Simulation summary

- Na₃HoCl₆ in P2₁/c, #14: r2SCAN+rVV10 C<sub>44</sub> 11.4 GPa, C<sub>55</sub> 9.3 GPa, C<sub>66</sub> 15.7 GPa, C<sub>15</sub> -1.1 GPa, C<sub>25</sub> 0.0 GPa, C<sub>35</sub> 3.6 GPa
- tetragonal SrZn<sub>2</sub>Si<sub>2</sub> in I4/mmm, #139: r2SCAN meta-GGA C<sub>11</sub> 132 GPa, C<sub>12</sub> 38.8 GPa, C<sub>13</sub> 39.6 GPa, C<sub>33</sub> 149 GPa, C<sub>44</sub> 51.0 GPa, C<sub>66</sub> 40.8 GPa
- monoclinic Y<sub>4</sub>SnBiSe<sub>2</sub> in P2/m, #10: r2SCAN+rVV10 C<sub>46</sub> 19.4 GPa
- monoclinic Zn<sub>2</sub>InRuO<sub>6</sub> in C2/c, #15: r2SCAN meta-GGA C<sub>11</sub> 192 GPa, C<sub>12</sub> 113 GPa, C<sub>13</sub> 114 GPa, C<sub>22</sub> 252 GPa, C<sub>23</sub> 129 GPa, C<sub>33</sub> 298 GPa